Calculated properties

With PET-OMat-S (machine-learned potential), we obtain for Mg3ZnSe4 (Pm-3m, no. 221) an E_f of -1.02 eV/atom.
Calculations on ZnCdO2 (P4/mmm) with r2SCAN yield a mean atomic volume of 11.6 A^3/atom.
Calculations on NbVN2 (P-6, no. 174) ((0001) plane strained biaxially by +1.5%) with PBEsol yield an ε⊥ (normal to the (0001) plane) of -0.473 %.
Calculations on AgAuTe (Cmcm, no. 63) (uniaxial strain ∥ [001]: -1.5%) with PBEsol yield a mean atomic volume of 24.3 A^3/atom.
With PBEsol, we obtain for Al3As2Sb (P3m1, no. 156) ((11-20) plane strained biaxially by -3%) a mean atomic volume of 24.2 A^3/atom.
Calculations on SnCdSeTe (P4/mmm, no. 123) with LDA yield an elastic Debye temperature θD of 224.5 K.
With PBE+D3(BJ), we obtain for WMoO4 (P-6m2, no. 187) a bulk modulus K of 106 GPa.
With PBE, we obtain for CdGe2HfO5 (P3m1, no. 156) (remark: doubtful: it includes the strain energy of another functional's geometry) an E_f of -1.56 eV/atom.